{"formula": "electron-induced loss of a singly charged oxygen cation from gas-phase SeOF₃ leaving neutral SeF₃ and 2 free electrons", "xc": "PBE0-D3(BJ)//ωB97X-D3(BJ)", "remark": "not checked against measurements", "thermochemical threshold energy at 0 K [eV]": 16.49}